Simulation summary

Within r2SCAN, Al₂ZnNi₄Ge [I4/mmm] (spin-orbit: if heavy) is found to have a r2SCAN resistivity of a square wire of width 8 nm at 300 K, including any spin-orbit correction of 22.7 μΩ·cm.
HfSe₅ [Cmcm] was studied in rev-vdW-DF2, where its ρ equals 6.12 g/cm³, its E_hull (compound itself excluded from the hull) equals 15 meV per atom and its N(EF) equals 0.00 per eV per atom.